Simulation summary

TaMo4Si3 (I4/mcm), (301) surface / DFT-r2SCAN / work function: 4.4 eV
LuRh3C (Pm-3m, cubic), (111) facet / DFT-r2SCAN / work function: 4.7 eV
Y3PtAg2 (P-3m1, trigonal), (10-11) facet / DFT-r2SCAN / work function: 3.0 eV
Cr3IrN (Pm-3m, cubic), (310) facet / DFT-r2SCAN / work function: 4.1 eV
MnPtBe2 (Fm-3m, cubic), (110) facet / DFT-r2SCAN / work function: 5.0 eV
Mn3Fe2Si3 (P6_3/mcm, hexagonal), (10-12) facet / DFT-r2SCAN / work function: 4.5 eV
CaPt4Ga2 (P4_2/mnm, tetragonal), (310) facet / DFT-r2SCAN / work function: 4.3 eV
Nb4GaC2 (P6_3/mmc, hexagonal), (10-10) facet / DFT-r2SCAN / work function: 4.2 eV
PrRhIn (P-62m, hexagonal), (10-10) facet / DFT-r2SCAN / work function: 2.9 eV
AcHf2N3 (P-3m1, trigonal), (01-12) facet / DFT-r2SCAN / work function: 2.4 eV
Sc2MgO (R-3m), (10-17) surface / DFT-PBEsol / work function: 3.2 eV
Ca2Eu2In2N (I4_1/amd, tetragonal), (001) facet / DFT-r2SCAN / work function: 3.2 eV
HfZr5N3 (Cmmm, orthorhombic), (131) facet / DFT-r2SCAN / work function: 3.1 eV
PbPtSe (P2_13, cubic), (110) facet / DFT-r2SCAN / work function: 4.2 eV
YZrRu2 (P4/mmm, tetragonal), (001) facet / DFT-r2SCAN / work function: 2.5 eV
Nb2W3Mo4 (P-3m1), (10-13) surface / DFT-r2SCAN / work function: 4.6 eV
BaZn (Pm-3m), (321) surface / DFT-r2SCAN / work function: 2.2 eV
Y6C2N (C2/m, monoclinic), (10-1) facet / DFT-r2SCAN / work function: 3.5 eV
Tc3FeAl4 (Pmma), (101) surface / DFT-r2SCAN / work function: 4.2 eV
orthorhombic Cu3Ge, (011) facet / DFT-r2SCAN / work function: 4.6 eV; vs observed: Cu3Ge (ε1, orthorhombic, Pmmn): work function 4.47 eV (film, epitaxial on c-plane sapphire, average, calibrated against HOPG, KPFM)
Hf4AlC2 (Cmcm, orthorhombic), (130) facet / DFT-r2SCAN / work function: 3.9 eV
Nd2CoGe2 (C2/m, monoclinic), (20-1) facet, no spin / DFT-PBEsol / work function: 2.6 eV
Sc3Si (P42/n), (130) surface / DFT-r2SCAN / work function: 3.3 eV
SrCu2Sn2 (C2/m, monoclinic), (20-1) facet / r2SCAN+rVV10 / work function: 3.0 eV